Simulation summary

An O atom (bonded to 1 In and 2 Ga; 2.91 Å from the defect) at interstitial H (charge -1; as H on metal; nearest metals In at 1.8 Å, In at 2.0 Å, Ga at 3.0 Å, Ga at 3.0 Å and In at 3.1 Å) in InGaZnO₄ (amorphous) was studied in DFT (r2SCAN) (remark: such values missed their lab check; a learned potential made the glass; usually not the lowest form at this charge; includes a lasting rearrangement of the glass), where its ¹⁷O quadrupolar coupling constant C_Q equals 4.53 MHz and its asymmetry parameter η of the electric field gradient tensor equals 0.81.